1. [Cr(NH3)4(OH)(H2O)]2+ (solvent: water), oct., spin mult. 4: B3LYP-D4/C-PCM with no outer waters shortest bond length from Cr to ammonia 2.071 Å, longest bond length from Cr to ammonia 2.124 Å, Cr–O distance to the hydroxido ligand 1.897 Å, r(Cr–O_water) 2.080 Å